{"formula": "amorphous InGaZnO4 (cooled at 270 K/ps)", "case": "O atom (bonded to 3 In and 1 Ga; 3.78 Å from the defect) at interstitial H (charge +1; as a hydroxyl; nearest metals Ga at 2.3 Å, Zn at 2.5 Å, Zn at 2.7 Å, In at 2.8 Å and In at 3.5 Å)", "xc": "HSE06 on r²SCAN geometries", "remark": "such values missed their lab check; a learned potential made the glass; includes a lasting rearrangement of the glass", "quadrupole coupling C_Q of ¹⁷O [MHz]": 2.67}